HISS run on As_In near the interface of HfO2 on InAs(001) with In termination, 3.5 Å into the InAs from interface 2, the lower cation-terminated (001) face of InAs against HfO2, at a site bonded to 4 As (remark: one site in one model; one charge is only metastable; the same calculation in HSE06 missed its lab check) finished: Fermi level position above the InAs VBM where the stable charge state changes between +2 and +1 = 0.70 eV, Fermi level position above the InAs VBM where the stable charge state changes between +2 and 0 = 0.65 eV, Fermi level position above the InAs VBM where the stable charge state changes between +1 and 0 = 0.59 eV